DFT results

At the r2SCAN+rVV10 level, the added Fe atom (originally bonded to 4 Fe) carrying 1 CH3COO on Fe(110) with an adatom (1.44 nm² cell) (remark: a state may be metastable) shows a net Bader charge on the Fe atom of 0.43 e, a total Bader charge on the ligands of -0.74 e, an outward movement of the Fe atom of 0.06 Å, a shortest iron–surface bond length of 2.36 Å and a number of surface bonds retained by the Fe atom of 4.

At the r2SCAN+rVV10 level, a Fe interstitial in rhombohedral Sb2Te3 (space group R-3m, #166) shows a Bader charge on Fe for defect charge state q = +2 of 0.70 e, a Bader charge on Fe for defect charge state q = +1 of 0.59 e and a Bader charge on Fe for defect charge state q = 0 of 0.35 e.